[a fit to the RPA's screening (on r2SCAN's bands)] Ca2In2S5 in P-3m1: inverse screening length = 1.22 Å⁻¹
[a fit to the RPA's screening (on r2SCAN's bands)] orthorhombic Cu8SiS6: inverse screening length = 1.35 Å⁻¹
[a fit to the RPA's screening (on r2SCAN's bands)] ordered MgTe0.5Se0.5 in R3m: inverse screening length = 1.11 Å⁻¹
[a fit to the RPA's screening (on r2SCAN's bands)] tetragonal LaOF in P4/nmm: inverse screening length = 1.41 Å⁻¹
[a fit to the RPA's screening (on r2SCAN's bands)] InSiTe3 in R-3: inverse screening length = 1.17 Å⁻¹
[a fit to the RPA's screening (on r2SCAN's bands)] Ca2Si3O8 in C2/m: inverse screening length = 1.51 Å⁻¹
[a fit to the RPA's screening (on r2SCAN's bands)] Pb5ZrTi4O15 in Cmm2: inverse screening length = 1.38 Å⁻¹
[a fit to the RPA's screening (on r2SCAN's bands)] Sn3WO6 in R3: inverse screening length = 1.27 Å⁻¹